compound  case  method  remark  infrared intensity (per cell, field normal to the surface) [km/mol]
α-cristobalite SiO2(101) with a single-silanol density of 4.9 nm⁻²  band of the Si-O stretch of O bonded to Hf and Si (mixed with the Hf-O stretch of O bonded to Hf and Si; one mode per cell) at the reacting site before the step O-HfCl3* + H2O → O-HfCl2(OH)* + HCl (earlier: HfCl4 binds at O-H and loses Cl as HCl), 1.6 nm² cell  DFT-PBEsol  not checked against measurements  320
β-phase Si3N4 (0001) surface with areal densities of 6.0 NH2/nm² and 6.0 NH/nm²  band of the C-H stretch of CH3 bonded to N (the highest in wavenumber of 3 such; one mode per cell) at the reacting site after the step N-H* + HfCp(NMe2)3 → N-Hf(C5H5)(NMe2)2* + HNMe2, 1.5 nm² cell  DFT-PBEsol  not checked against measurements; the product may have lower forms  1.3